Sc2GeTe (R-3m, rhombohedral) was studied in DFT-r2SCAN, where its average net Bader charge per Sc atom equals 1.60 e, its average net Bader charge per Ge atom equals -1.91 e and its average net Bader charge per Te atom equals -1.30 e. La2Pt3GaSn4 (P-4m2) was studied in DFT-r2SCAN, where its average net Bader charge per La atom equals 1.60 e, its average net Bader charge per Pt atom equals -1.45 e, its average net Bader charge per Ga atom equals -0.19 e and its average net Bader charge per Sn atom equals 0.34 e. Mg5GaSn (P4/mmm, tetragonal) was studied in DFT-r2SCAN, where its average net Bader charge per Mg atom equals 1.39 e, its average net Bader charge per Ga atom equals -3.66 e and its average net Bader charge per Sn atom equals -3.26 e. La5PdZn4 (P4/mmm) was studied in DFT-r2SCAN, where its average net Bader charge per La atom equals 1.18 e, its average net Bader charge per Pd atom equals -1.48 e and its average net Bader charge per Zn atom equals -1.10 e. KTl3In2I6 (C2/m, monoclinic) was studied in r²SCAN+rVV10, where its average net Bader charge per K atom equals 0.82 e, its average net Bader charge per Tl atom equals 0.59 e, its average net Bader charge per In atom equals 0.63 e and its average net Bader charge per I atom equals -0.64 e. Within r²SCAN+rVV10, C7H4AgNO5 (P21/c, monoclinic) is found to have an average net Bader charge per Ag atom of 0.66 e, an average net Bader charge per C atom of 0.35 e, an average net Bader charge per O atom of -0.92 e, an average net Bader charge per N atom of 0.39 e and an average net Bader charge per H atom of 0.27 e. La2NiRh4Ge3 (P-4m2, tetragonal) was studied in DFT-r2SCAN, where its average net Bader charge per La atom equals 1.60 e, its average net Bader charge per Ni atom equals -0.07 e, its average net Bader charge per Rh atom equals -0.78 e and its average net Bader charge per Ge atom equals -0.01 e. Within r²SCAN+rVV10, LaSb (P4/mmm, tetragonal) is found to have an average net Bader charge per La atom of 1.29 e and an average net Bader charge per Sb atom of -1.29 e. Within DFT-r2SCAN, La2PdAl (P4/mmm, tetragonal) is found to have an average net Bader charge per La atom of 1.23 e, an average net Bader charge per Pd atom of -1.39 e and an average net Bader charge per Al atom of -1.07 e. Sr12Zn2Co6O25 (C2/m, monoclinic) was studied in r²SCAN+U, where its average net Bader charge per Sr atom equals 1.60 e, its average net Bader charge per Zn atom equals 1.30 e, its average net Bader charge per Co atom equals 1.65 e and its average net Bader charge per O atom equals -1.27 e. Mg2Pd6P (Immm, orthorhombic) was studied in DFT-r2SCAN, where its average net Bader charge per Mg atom equals 1.62 e, its average net Bader charge per Pd atom equals -0.59 e and its average net Bader charge per P atom equals 0.31 e. Within r²SCAN+rVV10, NaTe6 (C2/c, monoclinic) is found to have an average net Bader charge per Na atom of 0.87 e and an average net Bader charge per Te atom of -0.14 e. Ba2Pd2Ga3 (C2/m, monoclinic) was studied in DFT-r2SCAN, where its average net Bader charge per Ba atom equals 1.13 e, its average net Bader charge per Pd atom equals -0.91 e and its average net Bader charge per Ga atom equals -0.15 e. HoMoO4Br (P-1, triclinic) was studied in DFT-r2SCAN, where its average net Bader charge per Ho atom equals 2.25 e, its average net Bader charge per Mo atom equals 2.77 e, its average net Bader charge per O atom equals -1.08 e and its average net Bader charge per Br atom equals -0.70 e. Al2V4O9 (C2/c, monoclinic) was studied in r²SCAN+U, where its average net Bader charge per Al atom equals 2.59 e, its average net Bader charge per V atom equals 1.94 e and its average net Bader charge per O atom equals -1.44 e. TlNbOCl4 (Pbca, orthorhombic) was studied in r²SCAN+rVV10, where its average net Bader charge per Tl atom equals 0.81 e, its average net Bader charge per Nb atom equals 2.60 e, its average net Bader charge per O atom equals -1.04 e and its average net Bader charge per Cl atom equals -0.59 e.